{"formula": "monoclinic hafnia", "case": "substitutional Mg impurity at the Hf site paired with a substitutional C impurity at the O site (MgHf–CO), charge 0, spin 1, on the O site with 3 Hf at a mean 2.08 Å, about C1 symmetry, nucleus: Hf with 6 O at 2.03 to 2.28 Å and 1 C at 2.47 Å, 2.47 Å from the atom with the most spin", "xc": "PBEsol on HSE06 geometries", "remark": "the ground state is unsure; the isotropic part lacks core polarization", "isotropic hyperfine coupling constant of ¹⁷⁷Hf [MHz]": 47.9, "¹⁷⁷Hf anisotropic hyperfine parameter b (A∥ = a + 2b) [MHz]": 4.71}
{"formula": "amorphous gallium zinc oxide with an atomic Ga:Zn ratio of 2:1", "case": "O atom (bonded to 3 Ga; 3.73 Å from the defect) at interstitial H (charge -1; as a hydroxyl; nearest metals Ga at 2.5 Å, Ga at 2.5 Å, Ga at 2.6 Å, Ga at 3.0 Å and Ga at 3.1 Å)", "xc": "r2SCAN meta-GGA", "remark": "not checked against measurements; a learned potential made the glass; metals trap two of the electrons; includes a lasting rearrangement of the glass; without the cell's charged background, about 0.2 eV higher per unit of positive charge; with the core hole its sign may differ", "initial-state O 1s core-level binding energy shift relative to the O average in the defect-free film [eV]": -0.10, "initial-state O 1s core-level binding energy shift relative to the same atom in the defect-free structure [eV]": -0.47}
{"formula": "reaction Ti(N(CH3)2)2Cl2* + H* → Ti(N(CH3)2)2Cl* + HCl* on Al-terminated γ-TiAl(110) precovered with 6.6 H per nm²", "case": "1.37 nm² cell", "xc": "harmonic transition-state theory on r2SCAN+rVV10//rev-vdW-DF2", "remark": "the same calculation in rev-vdW-DF2 missed its lab check on clean surfaces' barriers; the energy of spin polarization is rev-vdW-DF2's; the layer rearranges into a lower form than its reference; the layer has a lower arrangement that the search missed; only an estimate, as no saddle converged; the slab's lower magnetic state isn't used; may be too fast, as any rise to the separated fragments isn't counted", "log10 of the site-normalized forward rate constant in s⁻¹ at unit coverages, 200 °C": -9.5, "log10 of the site-normalized forward rate constant in s⁻¹ at unit coverages, 300 °C": -5.4, "log10 of the site-normalized forward rate constant in s⁻¹ at unit coverages, 400 °C": -2.6}
{"formula": "interstitial H in amorphous In-Ga-Zn-O with an In:Ga:Zn atomic ratio of 1:3:6", "case": "154-atom sample no. 1", "xc": "DD-PBE0 + transition-state theory with r2SCAN prefactors", "remark": "a learned potential made the glass; the activation energy is too high, to judge by measurements", "log10 D (cm²/s) at 100 °C, q = +1": -17.0, "log10 D (cm²/s) at 200 °C, q = +1": -13.7, "log10 D (cm²/s) at 300 °C, q = +1": -11.6, "log10 D (cm²/s) at 400 °C, q = +1": -10.1}
{"formula": "zinc-blende SiGe", "sg": "No. 216", "case": "substitutional Tc impurity at the Si site (TcSi), an ordered alloy, charge 0, spin 1/2, about D2d symmetry, nucleus: Si with 4 Ge at 2.40 to 2.41 Å, 3.93 Å from the atom with the most spin, mean of 8 alike", "xc": "r2SCAN on HSE06 geometries", "Voronoi spin population of the atom [electrons]": 0.002}
{"formula": "wurtzite aluminum nitride", "case": "substitutional Li impurity at the Al site paired with a substitutional Be impurity at the Al site (LiAl–BeAl), charge -1, spin 1, about C1 symmetry, nucleus: Al with 4 N at 1.87 to 1.91 Å, 4.64 Å from the atom with the most spin", "xc": "r2SCAN on HSE06 geometries", "²⁷Al CQ [MHz]": 4.81, "Voronoi spin population of the atom [electrons]": -0.004}
{"formula": "ceria (cerium dioxide)", "case": "P at an interstitial site (P_i)", "xc": "r2SCAN meta-GGA", "remark": "this charge state isn't settled", "Bader charge of the P atom in charge state +5 [e]": 3.87, "Bader charge of the P atom in charge state +1 [e]": 1.60, "Bader charge of the P atom in charge state -1 [e]": 0.82}
{"formula": "cubic diamond (carbon)", "case": "substitutional Zn impurity (ZnC), charge +1, spin 3/2, about Td symmetry, nucleus: C with 4 C at 1.54 to 1.55 Å, 2.54 Å from the atom with the most spin, mean of 12 alike", "xc": "HSE06 hybrid DFT", "A_iso(¹³C) [MHz]": 1.80, "¹³C anisotropic hyperfine parameter b (A∥ = a + 2b) [MHz]": -0.36, "Voronoi spin population of the atom [electrons]": 0.011, "s contribution to the site's PAW-sphere spin magnetisation [electrons]": 0.001, "Np↑ − Np↓ in the atom's PAW sphere [electrons]": 0.008}